DFT results

crystal, symmetry, method, result
LaNiRuGe2, I-4m2, GGA-PBEsol, D(E) averaged from about 0.2 eV below to about 0.2 eV above EF 0.569 states/eV per atom; GH 65.48 GPa; Hill Young's modulus EH 167.3 GPa; c11 203.1 GPa; c12 92.09 GPa; c13 97.07 GPa
Ir3Ga2Al, P4/mmm, HSE06 hybrid DFT, c33 368.8 GPa; c44 92.41 GPa; Hill-averaged Poisson ratio 0.329; longitudinal wave velocity of the polycrystalline aggregate 5.021 km s⁻¹; aggregate shear-wave velocity VS 2.532 km s⁻¹; elastic-constant Debye temperature TD 353.9 K